First-principles data

compound & case & method & remark & V 2p3/2 binding energy (referenced to the vacuum level of the adsorbate-free surface, calibrated to one measured line) [eV] \\
\hline
OH-terminated α-cristobalite SiO$_{2}$(101) bearing 4.9 single Si–OH groups per square nanometer & V atom (in C3H8O2V; bonded to 2 O and H, and to O of the surface) of the adsorbed product of the step O-VO(OiPr)2* → O-VHO(OiPr)* + Me2C=O (earlier: VO(OiPr)3 binds at O-H and loses OiPr as iPrOH), surface coverage 0.61 nm⁻² & HSE06 ΔSCF on r2SCAN+rVV10 geometries & its lab check passed, but had no case like this; its calibration, in a metal, may not carry over; the product may have lower forms; less sure, as electrons probably drifted into a level that the hole pulls down; less sure for a transition metal in a compound & 522.73 \\